Within LAK on r²SCAN geometries, a Zn atom (bonded to 4 O; 2.69 Å from the defect) at an O vacancy (charge 0; the missing O was bonded to 2 In and 2 Zn; nearest metals In at 1.3 Å, In at 1.8 Å, Zn at 2.3 Å, Zn at 2.7 Å and Ga at 3.5 Å) in amorphous In-Ga-Zn oxide (In:Ga:Zn = 2:1:1) (remark: such values missed their lab check; a learned potential made the glass; includes a lasting rearrangement of the glass) is found to have a ⁶⁷Zn quadrupole coupling constant (C_Q) of 34.0 MHz. Within HSE06 on r²SCAN geometries, a Zn atom (bonded to 3 O; to 4 O without the defect; 2.18 Å from the defect) at an O vacancy (charge 0; the missing O was bonded to 1 In, 1 Ga and 2 Zn; nearest metals In at 1.5 Å, Ga at 1.8 Å, Zn at 2.2 Å, Zn at 2.7 Å and Ga at 3.5 Å) in amorphous phase of InGaZnO4 (3 K/ps quench) (remark: such values missed their lab check; a learned potential made the glass; includes a lasting rearrangement of the glass) is found to have a ⁶⁷Zn quadrupole coupling constant (C_Q) of -36.5 MHz. Within HSE06 on r²SCAN geometries, a Zn atom (bonded to 4 O; 3.43 Å from the defect) at an O vacancy holding one H (charge -1; as H on metal; the missing O was bonded to 1 In, 1 Ga and 1 Zn; nearest metals Ga at 1.8 Å, Zn at 2.0 Å, In at 2.5 Å, Zn at 3.0 Å and Zn at 3.3 Å) in amorphous In-Ga-Zn oxide (In:Ga:Zn = 2:1:2) (remark: such values missed their lab check; a learned potential made the glass; it may ionize in a larger cell; metals trap two of the electrons, and in HSE06 such forms are almost never as stable as charge +1; includes a lasting rearrangement of the glass) is found to have a ⁶⁷Zn quadrupole coupling constant (C_Q) of 15.5 MHz. Within HSE06 on r²SCAN geometries, a Zn atom (bonded to 4 O; to 3 O without the defect; 2.67 Å from the defect) at an O vacancy (charge +2; the missing O was bonded to 1 Ga and 2 Zn; nearest metals Zn at 2.3 Å, Zn at 2.6 Å, Zn at 2.7 Å, Zn at 2.7 Å and Ga at 3.1 Å) in amorphous Ga-Zn-O with Ga:Zn = 1:5 (remark: such values missed their lab check; a learned potential made the glass; includes a lasting rearrangement of the glass) is found to have a ⁶⁷Zn quadrupole coupling constant (C_Q) of 25.5 MHz. A Zn atom (bonded to 5 O at 2.00 to 2.16 Å) in a-InGaZnO (In:Ga:Zn = 4:1:1) (sample 3, generated by quenching, no defect introduced) was studied in HSE06 on r²SCAN geometries (remark: such values missed their lab check; a learned potential made the glass), where its ⁶⁷Zn quadrupole coupling constant (C_Q) equals 26.5 MHz. A Zn atom (bonded to 4 O; 3.36 Å from the defect) at interstitial H (charge -1; as H on metal; nearest metals In at 1.7 Å, Ga at 2.6 Å, Zn at 2.7 Å, Ga at 2.8 Å and Zn at 3.1 Å) in a-InGaZnO (In:Ga:Zn = 2:1:3) was studied in LAK on r²SCAN geometries (remark: such values missed their lab check; a learned potential made the glass; usually not the lowest form at this charge; includes a lasting rearrangement of the glass; the sign means little, as η is near 1), where its ⁶⁷Zn quadrupole coupling constant (C_Q) equals -22.0 MHz. Within HSE06 on r²SCAN geometries, a Zn atom (bonded to 4 O; 2.90 Å from the defect) at an O vacancy (charge +2; the missing O was bonded to 3 In and 1 Zn; nearest metals In at 2.4 Å, In at 2.4 Å, In at 2.4 Å, Zn at 2.9 Å and In at 3.2 Å) in amorphous In-Ga-Zn oxide (In:Ga:Zn = 3:1:2) (remark: such values missed their lab check; a learned potential made the glass) is found to have a ⁶⁷Zn quadrupole coupling constant (C_Q) of -24.2 MHz. Within r2SCAN meta-GGA, a Zn atom (bonded to 4 O; 3.32 Å from the defect) at an O vacancy holding one H (charge -1; as H on metal; the missing O was bonded to 3 Ga; nearest metals Ga at 1.8 Å, Ga at 2.4 Å, Ga at 2.5 Å, Ga at 2.6 Å and Zn at 3.0 Å) in amorphous Ga-Zn-O with Ga:Zn = 2:1 (remark: such values missed their lab check; a learned potential made the glass; metals trap two of the electrons, and in HSE06 such forms are almost never as stable as charge +1) is found to have a ⁶⁷Zn quadrupole coupling constant (C_Q) of 26.9 MHz and an EFG asymmetry parameter η of 0.25. A Zn atom (bonded to 4 O; 2.49 Å from the defect) at interstitial H (charge +1; as a hydroxyl; nearest metals Zn at 2.5 Å, Zn at 2.5 Å, Zn at 2.6 Å, Zn at 2.7 Å and Ga at 3.2 Å) in a-InGaZnO (In:Ga:Zn = 1:1:4) was studied in HSE06 on r²SCAN geometries (remark: such values missed their lab check; a learned potential made the glass; the sign means little, as η is near 1), where its ⁶⁷Zn quadrupole coupling constant (C_Q) equals -17.0 MHz. A Zn atom (bonded to 4 O at 1.92 to 2.13 Å) in amorphous In-Zn oxide (In:Zn = 1:2) (defect-free, quenched sample 2) was studied in r²SCAN with semicore states (remark: such values missed their lab check; a learned potential made the glass), where its ⁶⁷Zn quadrupole coupling constant (C_Q) equals 42.2 MHz. Within HSE06 on r²SCAN geometries, a Zn atom (bonded to 4 O; 3.47 Å from the defect) at an O vacancy holding one H (charge +1; as H on metal; the missing O was bonded to 1 In, 1 Ga and 2 Zn; nearest metals Zn at 1.9 Å, Ga at 1.9 Å, In at 2.2 Å, Zn at 2.4 Å and In at 3.4 Å) in a-InGaZnO (In:Ga:Zn = 1:1:2) (remark: such values missed their lab check; a learned potential made the glass) is found to have a ⁶⁷Zn quadrupole coupling constant (C_Q) of 27.8 MHz. Within HSE06 on r²SCAN geometries, a Zn atom (bonded to 3 O; to 4 O without the defect; 1.83 Å from the defect) at an O vacancy (charge 0; the missing O was bonded to 2 In and 2 Zn; nearest metals In at 1.6 Å, Zn at 1.8 Å, Zn at 2.1 Å, In at 2.3 Å and Ga at 3.7 Å) in a-InGaZnO (In:Ga:Zn = 5:1:6) (remark: such values missed their lab check; a learned potential made the glass; the sign means little, as η is near 1) is found to have a ⁶⁷Zn quadrupole coupling constant (C_Q) of 27.9 MHz. Within HSE06 on r²SCAN geometries, a Zn atom (bonded to 4 O; 3.95 Å from the defect) at an O vacancy holding one H (charge +1; as H on metal; the missing O was bonded to 4 Zn; nearest metals Zn at 1.7 Å, Zn at 2.0 Å, Zn at 2.4 Å, Zn at 2.6 Å and Zn at 3.4 Å) in amorphous In-Zn-O with In:Zn = 1:3 (remark: such values missed their lab check; a learned potential made the glass; includes a lasting rearrangement of the glass) is found to have a ⁶⁷Zn quadrupole coupling constant (C_Q) of -24.6 MHz. A Zn atom (bonded to 4 O; 3.52 Å from the defect) at an O vacancy holding two H (charge 0; as two H on metals; the missing O was bonded to 3 In and 1 Zn; nearest metals Zn at 2.1 Å, In at 2.2 Å, In at 2.3 Å, In at 2.5 Å and Zn at 3.1 Å) in a-InGaZnO (In:Ga:Zn = 4:2:3) was studied in HSE06 on r²SCAN geometries (remark: such values missed their lab check; a learned potential made the glass), where its ⁶⁷Zn quadrupole coupling constant (C_Q) equals -21.8 MHz. A Zn atom (bonded to 3 O; to 4 O without the defect; 1.66 Å from the defect) at an O vacancy (charge 0; the missing O was bonded to 1 In and 3 Zn; nearest metals Zn at 1.7 Å, Zn at 1.8 Å, Zn at 2.1 Å, In at 2.2 Å and Zn at 2.9 Å) in amorphous In-Zn-O with In:Zn = 1:5 was studied in r2SCAN meta-GGA (remark: such values missed their lab check; a learned potential made the glass; it may ionize in a larger cell), where its ⁶⁷Zn quadrupole coupling constant (C_Q) equals -8.9 MHz and its EFG asymmetry parameter η equals 0.64. Within HSE06 on r²SCAN geometries, a Zn atom (bonded to 4 O; 3.76 Å from the defect) at an O vacancy (charge +2; the missing O was bonded to 2 In and 1 Zn; nearest metals In at 2.6 Å, In at 2.6 Å, Zn at 2.9 Å, Ga at 3.1 Å and In at 3.5 Å) in amorphous In-Ga-Zn oxide (In:Ga:Zn = 3:1:1) (remark: such values missed their lab check; a learned potential made the glass; includes a lasting rearrangement of the glass; the sign means little, as η is near 1) is found to have a ⁶⁷Zn quadrupole coupling constant (C_Q) of -21.5 MHz.